Computed values

Compound; Symmetry; System; Method; Remark; Result
gaseous CuO; -; name: copper monoxide; CCSD(T)//ωB97X-D3(BJ); -; adiabatic electron affinity 1.81 eV
amorphous La2Si2O7; -; reaction Si-O + H2 → Si-H + H-O of one molecule with one Si-O bond, mean over 3 typical bonds; r2SCAN on r2SCAN+rVV10 geometries; "barely checked against measurements; a learned potential made the glass; probably about 0.2 eV too low, to judge by coupled cluster on molecules; the search is unsure in glasses with a metal; at some sites the attacked bond doesn't fully break"; energy of the activated complex relative to the free gas and the bare glass 2.64 eV
adsorbate-free MgO(100); -; ligand transfer O* + TiF4 → O-TiF3* + F*, which hands F to a top Mg atom (originally bonded to 5 O), 1.41 nm² cell; r2SCAN+rVV10; -; "d(F–Mg) of the new bond in the product 2.00 angstrom; d(Ti–O) of the new bond in the product 1.75 angstrom"
elementary step Si3H8* → SiH3SiHSiH3* + H* on the F-precovered (10.1 per nm²) Si-terminated RhSi(011) surface of MnP type, axes b < a < c; -; 1.58 nm² cell; harmonic transition-state theory on RPBE//rev-vdW-DF2; "the surface itself rearranges; the layer rearranges into a lower form than its reference; the layer has a lower arrangement that the search missed; counts from the reactant's rearranged layer; the top may be too high, as its layer is in a higher form than the reactant's; may include a further rebuilding of the surface; DFT didn't follow the whole path; the reactant is unbound in this method, so this means little"; "log10 of the forward rate constant in s⁻¹ at 200 °C 8.9; log10 of the forward rate constant in s⁻¹ at 300 °C 9.6; log10 of the forward rate constant in s⁻¹ at 400 °C 10.1"
unsupported (101) nanosheet comprising 6 cationic layers of t-Hf0.5Zr0.5O2 (P42/nmc); -; indexed on a 3.6 × 3.6 × 5.2 Å cell, Hf and Zr in alternate planes, 1×2 cell, bare, doped with 2 La for Hf and 1 O vacancy per 90 Å² cell, dopants in the middle layers; r2SCAN on r2SCAN+rVV10 geometries; "not checked against measurements; the doped film is only metastable; its sign can depend on which middle layer the dopants took"; vacuum-level offset relative to its undoped value (high-E_vac face minus low-E_vac face, labelled prior to doping) 0.00 eV
amorphous indium-zinc oxide (5:1 In:Zn); -; "In atom (neighbours O at 2.16, 2.16, 2.17, 2.20 and 2.22 Å; H at 1.85 Å; nearest metal Zn at 3.08 Å; 1.85 Å from the defect) at interstitial H (charge -1; as H on metal; nearest metals In at 1.9 Å, In at 1.9 Å, In at 3.1 Å, In at 3.3 Å and Zn at 3.4 Å)"; r2SCAN ΔSCF; "not checked against measurements; a learned potential made the glass; usually not the lowest form at this charge; without the cell's charged background, about 0.2 eV higher per unit of positive charge"; In 3d chemical shift in binding energy, referenced to the average of all In sites in the defect-free film -0.34 eV
CoSi; No. 198; freestanding 1.75 nm (100) film, 32 atomic layers, both faces Co/Si-terminated and cut 0.87 Å above the next Co/Si layer, with 5.2 O atoms/nm² adsorbed in an ordered layer on the top face, 300 K, current along the less conductive in-plane <100> axis; RPBE on rescaled r2SCAN geometries; not checked against measurements; "conductance per unit width in the ballistic limit (Fermi energy shifted by -0.2 eV) 4.88 G₀/nm; conductance per unit width in the ballistic limit (Fermi energy shifted by -0.1 eV) 4.13 G₀/nm; conductance per unit width in the ballistic limit (Fermi energy shifted by +0.1 eV) 3.87 G₀/nm; conductance per unit width in the ballistic limit (Fermi energy shifted by +0.2 eV) 3.92 G₀/nm"
In-Ga-Zn oxide (amorphous, 2:3:1 metal atomic ratio); -; "H atom (of a hydroxyl; nearest O at 0.984 and 1.94 Å; its O has In at 2.23 Å (which has 6 O), In at 2.26 Å (5 O), In at 2.40 Å (6 O)) at interstitial H (charge +1; as a hydroxyl; nearest metals Ga at 2.5 Å, In at 2.6 Å, In at 2.6 Å, In at 2.8 Å and Zn at 3.2 Å)"; LAK on r2SCAN geometries; "such values missed their lab check, which had only other elements; a learned potential made the glass; includes a lasting rearrangement of the glass"; "C_Q(²H) 0.240 MHz; asymmetry parameter of the nuclear quadrupole interaction 0.06"
gaseous BMe2(SiMe3); -; name: dimethyl(trimethylsilyl)borane; B2GP-PLYP-D3(BJ)//ωB97X-D3(BJ); not checked against measurements; "VIE 8.82 eV; adiabatic ionisation energy 7.86 eV"
diamond(100)-(2×1), with one H on each dimer atom, after replacing 1.0 H per nm² by F; -; 1.01 nm² cell; r2SCAN+rVV10; from a provisional projection; "average back-bond ICOHP to C before surface modification (bonds that stay intact, surface C that receives 1 added F) -10.07 eV; ICOHP_avg,after of retained C–C back bonds for surface C coordinated by 1 added F -10.38 eV"
A-type La2O3; -; N dopant on an O site complexed with a Hf dopant on a La site (N_O–Hf_La), charge -2, on the O site with 4 La at 2.37 to 2.45 Å, atom: O with 1 Hf at 2.23 Å, 4 La at 2.75 to 2.80 Å and 2 O at 2.81 Å, 2.2 Å from the defect; DFT (r2SCAN); -; "ground-state Bader charge of O -1.44 e; change in O Bader charge relative to the perfect crystal 0.00 e"
interstitial H in amorphous In-Ga-Zn oxide (In:Ga:Zn = 3:1:2); -; mean over samples; HSE06 (relaxed in HSE06) + transition-state theory with r2SCAN prefactors; "a learned potential made the glass; the activation energy is too high, to judge by measurements"; "log D (base 10, D in cm²/s) for the +1 charge state at 100 °C -17.5; log D (base 10, D in cm²/s) for the +1 charge state at 200 °C -14.1"
hydroxylated (0001) surface of α-Al2O3 at a bridging OH coverage of 15.3 nm⁻²; -; "band of the symmetric Mo-Cl stretch of Cl bonded to Mo (mixed with the motion of the slab's own bonds; one mode per cell) at the reacting site before the step O-MoCl4* + H2O → O-MoCl3(OH)* + HCl (earlier: MoCl5 binds at O-H and loses Cl as HCl), 1.4 nm² cell"; r2SCAN+rVV10; "not checked against measurements; less sure, as it couples to atoms that were held"; integrated IR absorption intensity per cell, polarised along the surface normal 21 km/mol
reactant complex of the gas-phase ligand exchange MoH2(EtCp)2 + Zn(C2H5)2 → MoH(C2H5)(EtCp)2 + ZnH(C2H5); -; singlet; ωB97X-D3(BJ); -; "Mo-H internuclear distance for the bond broken in going from reactants to products 1.68 angstrom; Mayer bond index of the Mo-H bond that the reaction cleaves 0.74; Zn-C internuclear distance for the bond broken in going from reactants to products 2.01 angstrom; Mayer bond index of the Zn-C bond that the reaction cleaves 0.92; Mo–C separation for the bond created by the reaction 4.19 angstrom; Mayer bond order for the molybdenum–carbon bond established in the course of the reaction 0.00"
F_O in amorphous In-Ga-Zn-O (In:Ga:Zn = 5:1:6); -; at an O site originally bonded to In at 2.14 Å, In at 2.20 Å, In at 2.21 Å; DD-PBE0; "a learned potential made the glass; not checked against measurements; one site in one model"; Fermi level, counted upwards from the conduction band minimum, at which the ion takes two electrons and parts into a neutral O vacancy and a distant ion (charge +1) 0.28 eV
HCOOH* → HCOO* + H* on Ru(0001) precovered with 2.9 PF3/nm²; -; 1.02 nm² cell; rev-vdW-DF2; not checked against measurements; surface reaction energy ΔE, each adsorbate in its own cell -0.99 eV
monoclinic HfO2; -; Sn dopant on a Hf site complexed with a Sn dopant on a Hf site (Sn_Hf–Sn_Hf), in its lowest form at each charge; DFT (r2SCAN); not checked against measurements; "min eig(P_ij), elastic dipole tensor, q = -2, E_F − E_VBM = 0 (positive for expansion) 14.5 eV; middle of the three eigenvalues of the elastic dipole P, charge state q = -2, Fermi level pinned at the VBM, P > 0 for expansion 18.3 eV; highest principal component of the elastic dipole tensor, P_max (charge state -2, Fermi level at the valence band maximum, positive for expansion of the host) 31.5 eV"
β-Si3N4(0001) surface with 6.0 NH2 and 6.0 NH groups per nm²; -; etch step (*N)2(*NH)SiF + HF(g) + HF(g) → (*N)(*NH)SiF2 + *NH + HF(g) (HF breaking the Si-N back bond (to *N), with a second HF as the proton's relay), 1.50 nm² cell; ωB97M-V//r2SCAN+rVV10; "r2SCAN+rVV10 missed its lab check on barriers; a barrierless path may exist; a higher saddle may lie on the way; the saddle covers only part of the step"; "intrinsic barrier from the adsorbed state 1.44 eV; transition-state energy relative to the separated reactants -0.01 eV; activation energy of the reverse reaction, measured from the adsorbed products 0.22 eV"
Si-C bond scission of SiF3-CH2Cl by water in aqueous solution (cluster model of an as-made or plasma-exposed low-k film); -; 3 further explicit waters, in pure water, associative path; ωB97M-V/SMD//B3LYP-D4; "this method missed its lab check; the change with temperature is unreliable"; "effective activation Gibbs energy at 80 °C (maximum rise above the lowest preceding minimum, reactants included) 143.9 kJ/mol; log10 of the Eyring rate constant per bond (s⁻¹) in pure water at 80 °C -8.4; effective activation Gibbs energy at 160 °C (maximum rise above the lowest preceding minimum, reactants included) 157.1 kJ/mol; log10 of the Eyring rate constant per bond (s⁻¹) in pure water at 160 °C -6.0"
Rh(CH2CHCH2)3* + H* → Rh(CH2CHCH2)2* + CH3CHCH2* on Rh(100); -; -; harmonic transition-state theory on r2SCAN+rVV10//rev-vdW-DF2; "the same calculation in rev-vdW-DF2 missed its lab check on barriers; the saddle is only one stage's, and another may be higher; the barrier may be far too high, as the path may not begin at the reactant's lowest pose; the path may not begin at the reactant's pose; DFT didn't follow the whole path; the saddle is mainly another motion than the bond's breaking"; log10 of the site-normalized backward rate constant in s⁻¹ at unit coverages, 300 °C -0.2
Mo(CH3)Cl3* + H* → MoCl3* + CH4* on Mo(111); -; -; r2SCAN+rVV10//rev-vdW-DF2; this method puts whole depositions too far uphill; surface reaction energy ΔE, each adsorbate in its own cell -0.07 eV
diffusion of the interstitial O along the coincidence interface of tetragonal MoSi2(110) with Ti(0001); -; matched at 4:9 surface cells, rotated by 0.1°, Ti strained by 2.8% and 2.5%; DFT (PBEsol); "the same calculation in r2SCAN missed its lab check; an idealized interface; the defect probably lies lower away from the interface"; segregation energy relative to the same defect in bulk MoSi2 (negative = favourable) -5.54 eV
initially bare Al(110), then modified (added O: 1.1 per nm²); -; recoil ejection of O from the surface, kick along the outward normal to the O atom, which has 3 O-Al bonds to the surface and is outermost, 0.90 nm² cell at 0 K, one trajectory after a recoil of 9.075 eV; r2SCAN molecular dynamics; -; "height gained by the oxygen atom after 64.16 fs 3.57 angstrom; height gained by the oxygen atom after 82.97 fs 4.05 angstrom"
α-Ga2O3; R-3c; As on O's site, charge +5, As relaxed off the site, like an interstitial beside a vacancy, no free-carrier scattering, averaged over directions; r2SCAN + T-matrix and Boltzmann transport; "this method missed its lab check on dopants that give free carriers; the defect's scattering is probably a little low; rough, as a distortion around the defect is nearly unstable"; "lattice thermal conductivity at 300 K for a defect concentration of 1 × 10¹⁷ cm⁻³ 16.3 W m⁻¹ K⁻¹; phononic thermal conductivity at 300 K with 1 × 10¹⁸ defects per cubic centimeter 16.1 W m⁻¹ K⁻¹; phonon contribution to the thermal conductivity at 300 K with 1 × 10¹⁹ defects per cm³ 14.5 W m⁻¹ K⁻¹; k_ph (300 K, defect conc. 1e20 cm⁻³) 8.89 W m⁻¹ K⁻¹"